compound  case  theory  remark  Mo 3d5/2 core-level binding energy (CLBE, Fermi-level reference, aligned to one measured peak) [eV]  ΔEB(Mo 3d5/2) relative to the substrate line [eV]
clean Mo(110)  surface Mo atom (bonded to H and 10 Mo, and to C of the adsorbate; 0.1 Å above the adsorbate-free surface's top heavy atom; one of 2 alike) beside the adsorbed product of the step Me* → CH2* + H* (earlier: Me is adsorbed alone), coverage 0.89 × 10¹⁴ cm⁻²  PBEsol ΔSCF on r2SCAN+rVV10 geometries  the product may have lower forms  227.82  -0.08